Simulation summary

DFT-PBEsol run on Mn2NF in R-3m, no. 166, in the unit cell of Fe2NF finished: density of states within about 0.2 eV of the Fermi level = 0.955 states/eV per atom, mean Fermi velocity = 2.058 10⁵ m/s, spin polarisation near the Fermi level = 2.83 %, largest spin moment on one atom = 1.865 μB
GFN1-xTB (tight binding) run on NbWS4 in P-6m2, no. 187, biaxially strained by +1% in the (0001) plane finished: density of states within about 0.2 eV of the Fermi level = 0.761 states/eV per atom, energy relative to the unstrained cell = 2.161 meV/atom, mean in-plane stress, positive in tension = 1.826 GPa